Simulation summary

Calculations on CaSrB<sub>4</sub>C<sub>4</sub> (P4/mcc, No. 124) with hybrid DFT (HSE06) yield a ΔE relative to the I422 configuration of -1.071 meV per atom.